## Cl₄MgRb₂ (I4/mmm)
r²SCAN results
static permittivity: 6.7

## F₇Na₃Ti (R3m)
PBEsol results
static permittivity: 12.0

## Ba2Zn2O2SeTe (P3m1)
PBEsol results
remark: doubtful
static permittivity: 12.2

## ordered Cd₀.₈Mg₀.₂Te (I4̄m2)
PBEsol results
remark: doubtful
static permittivity: 10.9

## Al₅InO₁₈Y₆ (Cm)
r²SCAN results
static permittivity: 11.8

## ClCs₂F₃Pd (Amm2)
r²SCAN+D3(BJ)-ATM results
static permittivity: 5.1

## O₆SbTeTl (P312), +2% biaxial strain in the (0001) plane, other dimensions held
r²SCAN results
static permittivity: 11.4

## GeMoN₄Na₂ (I4̄), +1.6% uniaxial strain along [001]
PBEsol results
static permittivity: 13.1

## double perovskite Cl₆Cs₂InNa
PBEsol results
static permittivity: 8.8

## CaLaO₆SbZn (Cm)
PBEsol results
static permittivity: 30.7

## Bi₂O₈ScY (P2)
PBEsol results
remark: doubtful
static permittivity: 25.8

## Sb2ScAlO6 (R3m)
r²SCAN results
static permittivity: 13.0